Simulation summary

Crystal & Space group & System & Theory & Result & observed \\
\hline
Al2Ga4P3Sb3 & P-4m2 & -1.2% axial strain in the [110] direction & GGA-PBE & strain energy per atom 0.821 meV/atom; applied uniaxial stress (σ > 0 for tension) -0.812 GPa & - \\
rock-salt LiCl & - & - & HSE06@PBE & theoretical bandgap energy 7.57 eV & band gap 9.33 eV \\